Calculated properties

compound	case	theory	remark	⁶⁷Zn quadrupole coupling constant (C_Q) [MHz]
amorphous ternary oxide containing indium and zinc in a mole ratio of 1 to 5	Zn atom (bonded to 4 O; 2.52 Å from the defect) at interstitial H (charge -1; as a hydroxyl; nearest metals Zn at 2.5 Å, Zn at 2.5 Å, Zn at 2.5 Å, Zn at 2.6 Å and Zn at 3.1 Å)	HSE06 on r²SCAN geometries	such values missed their lab check; a learned potential made the glass; it may ionize in a larger cell; metals trap two of the electrons, and in HSE06 such forms are almost never as stable as charge +1	-20.9